DFT results

Task: estimate the r2SCAN+U result for Mg2Mn3O8 (space group R3m).
Answer: minimum Mn–O interatomic distance 1.86 Å and minimum Mg–O interatomic distance 1.94 Å

Q: What does r2SCAN+U give for bismuth ferrite (space group R-3)?
A: The EFG tensor eigenvalue V_zz for Bi is -46.8 ×10²¹ V/m², the (V_xx − V_yy)/V_zz at the Bi site is 0.00, the Bi quadrupolar coupling magnitude is 478 MHz, the highest ν_NQR(Bi) is 79.7 MHz, the EFG tensor eigenvalue V_zz for Fe is 1.12 ×10²¹ V/m² and the (V_xx − V_yy)/V_zz at the Fe site is 0.29.

Q: What does DFT-r2SCAN give for CaLu2O4 (space group Pnma)?
A: The electron DOS effective mass is 0.85 m_e, the effective conduction band density of states (300 K) is 2e+19 cm^-3, the energy difference between the first and second conduction bands is 0.38 eV, the m_h is 2.7 m_e, the valence band DOS mass is 3.8 m_e and the N_v at room temperature is 1.9e+20 cm^-3.

Q: What does r2SCAN+U give for Mg2VWO6 (space group P1)?
A: The μ_0M is 0.33 T.